{"formula": "a-SiO2 surface with 4.1 Si-CH3 moieties per nm²", "case": "one impact of a neutral 25 eV Kr atom, incident along the normal, on a line that passes 0.98 Å from H 1.2 Å above the top and 1.54 Å from H 1.4 Å above the top, slab at 0 K, at the moment of the greatest force on the projectile", "xc": "RPBE on r²SCAN geometries", "remark": "not checked against measurements; one trajectory, not a mean; a learned potential made the glass", "potential energy U, with U = 0 for the slab at rest and the projectile infinitely far away [eV]": 7.22}
{"formula": "CaMgSi2O6 with an amorphous structure", "case": "reaction Ca-O + H2 → Ca-H + H-O of one molecule with one Ca-O bond, one reaction site selected for a low transition state, bond length 2.31 Å, 6 O on the attacked Ca, 1 Si and 2 Ca on the leaving O, angles to that bond at O of 108° and 132°", "xc": "r²SCAN+rVV10", "remark": "this method missed its lab check on reaction energies; a learned potential made the glass; other bonds change too; the search is unsure in glasses with a metal; the attacked bond doesn't fully break", "reaction free energy (25 °C, 1 bar of each gas) [eV]": 1.31, "reaction free energy (400 °C, 1 bar of each gas) [eV]": 1.82, "reaction free energy (900 °C, 1 bar of each gas) [eV]": 2.51}
{"formula": "amorphous Ga-Zn oxide (Ga:Zn = 1:1)", "case": "O atom (neighbours Ga at 1.85 Å (which has 4 O), Ga at 1.87 Å (4 O), Zn at 2.00 Å (3 O), Zn at 2.43 Å (4 O); 3.48 Å from the defect) at an O vacancy (charge 0; the missing O was bonded to 2 Ga and 1 Zn; nearest metals Ga at 1.4 Å, Zn at 1.8 Å, Ga at 2.1 Å, Ga at 3.3 Å and Zn at 3.3 Å), 1 eV broadening, energy scale calibrated to ZnO's measured peak", "xc": "LAK with a full core hole on r²SCAN geometries", "remark": "not checked against measurements; a learned potential made the glass", "O K-edge peak absorption cross section (single peak) [Mb]": 1.17}
{"formula": "COOH adsorbed on a (211) iridium surface already carrying 1.6 ethylcyclopentadienyl ligands per square nanometer", "case": "periodic surface cell of 1.82 square nanometres", "xc": "r²SCAN+rVV10//rev-vdW-DF2", "remark": "the same calculation in rev-vdW-DF2 missed its lab check on clean surfaces; the clean surface's cell may differ in width", "weakening of adsorption relative to the clean surface (positive if weaker) [eV]": 0.01}